Computed values

r2SCAN meta-GGA gives NiZr₃Ge₂Si₂ (space group #25) (at 20 GPa) a lattice parameter a of 3.712 Å, a unit-cell parameter b of 6.793 Å, a cell parameter along the c axis of 4.812 Å, a mass density of 7.306 g/cc, an average nearest-neighbor distance of 2.477 Å and a shortest center-to-vertex distance in the Ni coordination polyhedron of 2.337 Å.
r2SCAN meta-GGA gives Hf4ZrSnN8 (space group Amm2) (+2.4% uniaxial strain along [010]) a lattice parameter a of 10.47 Å, a unit-cell parameter b of 3.175 Å, a cell parameter along the c axis of 10.28 Å, a mass density of 10.07 g/cc, an average nearest-neighbor distance of 2.159 Å and a shortest center-to-vertex distance in the Sn coordination polyhedron of 2.152 Å.
HSE06 hybrid DFT gives In₃P₂As (space group #115) (P-4m2 order with 44% unlike pairs) a lattice parameter a of 4.219 Å, a cell parameter along the c axis of 17.91 Å, a mass density of 5.015 g/cc and an average nearest-neighbor distance of 2.575 Å.
r2SCAN meta-GGA gives Sc₂S₂Se (space group #71) a lattice parameter a of 3.767 Å, a unit-cell parameter b of 5.120 Å, a cell parameter along the c axis of 11.87 Å, a mass density of 3.381 g/cc and an average nearest-neighbor distance of 2.594 Å.
r²SCAN+D3(BJ) gives V₂PdTe₆ (space group #12) a lattice parameter a of 13.92 Å, a unit-cell parameter b of 3.662 Å, a cell parameter along the c axis of 8.887 Å, a mass density of 7.325 g/cc, an average nearest-neighbor distance of 2.660 Å and a conventional-cell β of 102.8 deg.
r2SCAN meta-GGA gives Cd2Hg4S3Se3 (space group Cm) (-2.4% biaxial strain in the (100) plane) a lattice parameter a of 19.18 Å, a unit-cell parameter b of 4.181 Å, a cell parameter along the c axis of 8.359 Å, a mass density of 6.904 g/cc, an average nearest-neighbor distance of 2.587 Å and a shortest center-to-vertex distance in the Cd coordination polyhedron of 2.545 Å.
r2SCAN meta-GGA predicts that CuNi₃Co₃ (space group #8) has a lattice parameter a of 8.281 Å, a unit-cell parameter b of 2.459 Å, a cell parameter along the c axis of 7.421 Å, a mass density of 9.207 g/cc, an average nearest-neighbor distance of 2.445 Å and a conventional-cell β of 96.22 deg.
r2SCAN meta-GGA gives Ru3OsTe4Se4 (space group C2/m) a lattice parameter a of 10.32 Å, a unit-cell parameter b of 7.861 Å, a cell parameter along the c axis of 7.876 Å, a mass density of 8.683 g/cc, an average nearest-neighbor distance of 2.540 Å and a conventional-cell β of 127.8 deg.